Calculated properties

* undercoordinated Ge atom (three bonds to Si, one dangling bond) near the boundary between SiO2 and the (001) surface of relaxed Si0.75Ge0.25, 0.5 Å into the Si0.75Ge0.25 from interface 2, total charge 0, reaction: Ge• + NH3 → Ge-NH2 + H: LC-ωPBE (remark: one path at one site in one model; the bonds that change differ from those named; the released atom ends up bonded, not free; an end point may not be fully relaxed; not checked against measurements) relative energy of the transition state (zero: separated neutral dangling bond and NH3 gas molecule) 2.02 eV
* gas-phase ion-pair formation e⁻ + Mg(NH2)(NHtBu) → Mg(NH2)⁻ + NHtBu⁺ (rearranged) + e⁻: PBE0-D3(BJ)//ωB97X-D3(BJ) (remark: not checked against measurements) thermodynamic threshold (T = 0 K) 7.07 eV
* bare amorphous Al2O3, one impact of a neutral 35 eV Ar atom, along the surface normal, targeted 0.1 Å off the highest Al atom, path 0.10 Å from Al (0.5 Å below the top) and 1.69 Å from O (at the top), 0 K slab: DFT-r2SCAN (remark: not checked against measurements; one trajectory, not a mean; a learned potential made the glass) lasting change in total energy on going from the undisturbed target and free incident particle to the relaxed target plus any departed particles at rest 0.29 eV
* wurtzite GaN, lithium–scandium complex (Li(Ga)–Sc(Ga)), charge -2, Cs symmetry, local vibrational mode: the 7th highest of 9, in a phonon gap: DFT-r2SCAN angle of the mode eigenvector to the crystallographic c axis at the defect's lithium atom 38 °